Simulation summary

At the r²SCAN-L level, orthorhombic RhCu2 (No. 63) shows a volume per atom of 12.7 Å^3/atom.
According to HSE06+BSE, La2YScO6 (P21/c) (remark: doubtful) has a binding energy of the lowest zero-momentum exciton of 0.552 eV, an EX (lowest bright state) of 5.693 eV and a RI at 589 nm (incl. excitons) of 2.118.
According to SevenNet-0 (machine-learned potential), rhombohedral ErCuO3 (No. 167) (remark: not the ground state) has a volume per atom of 10.8 Å^3/atom.
At the vdW-DF-cx level, orthorhombic ZrMoSi (No. 62) (+1.5% biaxial strain parallel to (001)) shows a DOS within ~0.4 eV of EF of 0.490 states/eV per atom.